Crystal, Symmetry, System, Theory, Remark, Result, experiment
MgScCuTe3, P21/m, -, HSE06, -, theoretical direct band gap 1.127 eV, -
Zr2N2Se, P63/mmc, -, HSE06, -, theoretical direct band gap 2.480 eV, -
SrRuHgH6, R3m, -, HSE06, -, theoretical direct band gap 3.270 eV; reciprocal of the direction-averaged inverse hole effective mass 3.544 m_0, -
Ba4SeS2Te, Pmmm, +1% uniaxial strain along [001], r2SCAN0+SOC, -, theoretical direct band gap 3.340 eV, -
As4O5, P21/m, -, HSE06+D3(BJ), doubtful: this method may have relaxed the cell to another structure than the given one, theoretical direct band gap 3.267 eV, -
Si2CN4, Aea2, -, RS-DDH, -, theoretical direct band gap 6.965 eV, -
MgO (magnesia), P3m1, +3.6% shear strain between [1-100] and [11-20], HSE06, -, theoretical direct band gap 5.215 eV, "unstrained MgO (rock-salt, Fm-3m): band gap = 7.8 eV (approximate)"
CaInO2Cl, C2/m, -, PBEsol+D3(BJ), -, theoretical direct band gap 3.035 eV, -